DFT results

Task: estimate the r2SCAN result for Ba3O2F [Immm].
Answer: interband imaginary permittivity ε″ at 0.5 eV 2.2, interband imaginary permittivity ε″ at 0.75 eV 0.86, interband imaginary permittivity ε″ at 1 eV 0.53, interband imaginary permittivity ε″ at 1.25 eV 0.41, interband imaginary permittivity ε″ at 1.5 eV 0.30 and interband imaginary permittivity ε″ at 2 eV 0.10